Calculated properties

- β-trisilicon tetranitride, H at an interstitial site next to substitutional Mg on the Si site, charge 0, spin 1/2, about Cs symmetry, nucleus: Si with 4 N at 1.74 Å, 3.3 Å from the atom with the most spin, mean of 2 alike: DD-PBE0 on HSE06 geometries (remark: the isotropic part lacks core polarization) Si-29 contact hyperfine constant 3.81 MHz, ²⁹Si anisotropic hyperfine parameter b (with A∥ = a + 2b) -0.48 MHz
- α-quartz silicon(IV) oxide, substitutional Al on the Si site, charge 0, spin 1/2, about C1 symmetry, nucleus: Si with 4 O at 1.60 to 1.62 Å, 3.56 Å from the atom with the most spin: hybrid DFT (HSE06) (remark: HSE06, which gave the structure, may spread the hole too far; the isotropic part lacks core polarization) Si-29 contact hyperfine constant 2.61 MHz, ²⁹Si anisotropic hyperfine parameter b (with A∥ = a + 2b) -0.36 MHz
- diamond cubic elemental silicon (#227), Sn at a substitutional site next to N at a substitutional site, charge 0, spin 1/2, about C3v symmetry, nucleus: Si with 4 Si at 2.35 to 2.36 Å, 7.78 Å from the atom with the most spin, mean of 3 alike: r²SCAN on HSE06 geometries (remark: the isotropic part lacks core polarization) Si-29 contact hyperfine constant -7.66 MHz, ²⁹Si anisotropic hyperfine parameter b (with A∥ = a + 2b) -0.66 MHz
- 4H-carborundum, Si vacancy defect next to substitutional O on the C site, 4H polytype, charge 0, spin 1, on the hexagonal site of C and the quasi-cubic site of Si, about Cs symmetry, nucleus: Si with 4 C at 1.82 to 1.92 Å, 3.67 Å from the atom with the most spin: PBEsol on HSE06 geometries (remark: the isotropic part lacks core polarization) Si-29 contact hyperfine constant 8.37 MHz, ²⁹Si anisotropic hyperfine parameter b (with A∥ = a + 2b) 0.01 MHz
- HfSiO4 (I41/amd), vacancy of O next to interstitial H, charge 0, spin 1/2, about Cs symmetry, nucleus: Si with 4 O at 1.62 to 1.63 Å, 3.6 Å from the atom with the most spin: PBEsol on HSE06 geometries (remark: this charge is never the stable one; the isotropic part lacks core polarization) Si-29 contact hyperfine constant -54.3 MHz, ²⁹Si anisotropic hyperfine parameter b (with A∥ = a + 2b) -0.86 MHz